Crystal; Space group; System; Theory; Remark; Result
RuAsO₄; I4₁md, no. 109; -; AM05; -; DOS within ~0.4 eV of EF 0.391 states/eV per atom
Pt₄Rh₃Ru₂ (1 0 0) surface; C2/m, no. 12; 21.8 Å thin film; r2SCAN+SOC; doubtful: it includes the strain energy of another functional's geometry; E_surf 2.91 J/m^2
Cu₃Rh₃Ir; P6₃/m, no. 176; neutral missing Rh atom, 28-atom supercell; r2SCAN; -; DOS within ~0.4 eV of EF 0.995 states/eV per atom
In2S; R-3m; Pb substituting for In (3-fold site), 1 in 16; PET-OMAD-S (machine-learned potential); -; substitutional energy 0.24 eV
ordered Mg₀.₅Hg₀.₅Te; Pmn2₁, no. 31; -; LDA; -; "calculated width of the largest electronic gap close to EF 0.470 eV; calculated E_gap (HOMO-LUMO) 0.470 eV"
Y2PtTe; R-3m; (11-20) surface, 10.2 Å film; r2SCAN+SOC; -; DOS within ~0.2 eV of EF 0.521 states/eV per atom
cubic CaSiO3 perovskite; Pm-3m; Co substituting for Ca, 1 in 7; vdW-DF-cx; -; "total magnetization of the cell 3 μB; maximum site-projected spin moment 2.620 μB"
AuLaSrGe; F4̄3m, no. 216; -; SG4; -; DOS within ~0.4 eV of EF 0.349 states/eV per atom
Hf2CoAl8; P4/mmm; -; r2SCAN; -; DOS within ~0.4 eV of EF 0.342 states/eV per atom
Pd₈SbSe₂ (1 0 0) surface; C2/m, no. 12; 20.9 Å thin film; PBEsol; -; work function Φ 4.78 eV
RhCaGe₃; I4mm, no. 107; substitutional Zr on the Ca site, substituted fraction x = 1/5; PBEsol; -; DOS within ~0.4 eV of EF 0.322 states/eV per atom
InCd₂AgS₄; I4̄2m, no. 121; substitutional Pb on the In site, substituted fraction x = 1/5; r2SCAN; -; substitutional energy 1.65 eV
ZrY₅N₆; C2/m, no. 12; -; SevenNet-0 (machine-learned potential); without LO-TO splitting; top zone-centre optical mode 458 1/cm
InAu₂Sr (101̄0) surface; P6₃/mmc, no. 194; 8.3 Å thin film; WC; -; DOS within ~0.2 eV of EF 0.621 states/eV per atom
Cu₄FeLa₄BaO₁₃; P4/m, no. 83; -; SOGGA; -; "DOS within ~0.4 eV of EF 0.273 states/eV per atom; spin polarization ratio near the Fermi energy -32.73 %; maximum site-projected spin moment 3.143 μB"
Ta3Mo; Immm; neutral Ta vacancy (site 1 of 2), 36-atom cell; r2SCAN; doubtful: the result may have an error that comes from the set-up or the analysis; mean outward NN displacement Δr around the defect -0.015 Å
Sn₂Al₃CoZr₃ (101̄0) surface; P6̄2m, no. 189; 12.1 Å thin film; r2SCAN; -; "average nearest-neighbour interatomic distance 2.607 Å; geometric slab thickness excluding atomic radii 10.46 Å; minimum interatomic distance 2.466 Å"
AlMn₂Ti; P4/mmm, no. 123; substitutional Co on the Mn site, substituted fraction x = 1/16; r2SCAN; doubtful; "DOS within ~0.4 eV of EF 0.580 states/eV per atom; spin polarization ratio near the Fermi energy -21.73 %; total magnetization of the cell 26.78 μB; maximum site-projected spin moment 2.729 μB"
IrCuLaGe₂; I4̄m2, no. 119; substitutional Pd on the Ir site, substituted fraction x = 1/5; r2SCAN; -; substitutional energy -0.53 eV
Sn₄CuAu₂Co; P3m1, no. 156; -; r2SCAN; -; DOS within ~0.4 eV of EF 0.455 states/eV per atom
Ga₄NiPt₃La₂; P4̄m2, no. 115; -; r2SCAN; -; "a-axis length 4.331 Å; c lattice constant 10.19 Å"
NiVZr; Amm2, no. 38; neutral missing Ni atom (next to 2 Ni, 4 V and 6 Zr), 36-atom simulation cell, with respect to the elemental phases; PET-OMat-S (machine-learned potential); -; formation enthalpy 2.81 eV
AlAgCo₂ (112̄0) surface; P3m1, no. 156; 8.1 Å thin film; v2-sregTM; -; work function Φ 4.37 eV
CuPbSrO₃; C2/c, no. 15; -; PBEsol; doubtful: the cells may be in different spin or electronic states, so their differences needn't come from the stated change; calculated band gap 0.00 eV